First-principles data

Calculations on Lu2O2Te (Pnma) (non-spin-polarized) with r2SCAN meta-GGA yield a formation energy from the elements of -3.17 eV/atom.
Calculations on LiAgCrF6 (lithium silver chromium fluoride) (C2/c) with r²SCAN+U yield a formation energy from the elements of -2.52 eV/atom.
With r2SCAN meta-GGA, we obtain for intermetallic Ti5Rh6Sn6 (R-3m) a formation energy from the elements of -0.67 eV/atom.
Calculations on lithium orthoniobate (P2/c) with HSE06 hybrid DFT yield a formation energy from the elements of -2.50 eV/atom.